r2SCAN+rVV10 gives an O dangling bond (backed by two Hf) with F in place of the O near the interface of amorphous HfO2 on monolayer WS2 (1.2 Å into the amorphous HfO2 from interface 1) (remark: one site in one model; shallow levels aren't counted) a thermodynamically stable charge state over the entire 1L-WS2 band gap of 0.00 e.